Calculated properties

rev-vdW-DF2 run on atomic N adsorbed on Ru(0001) precovered with 1.3 dmbd per nm², 1.59 nm² cell, dmbd: 2,3-dimethylbutadiene finished: closest N(ads)–Ru(surf) contact = 1.92 angstrom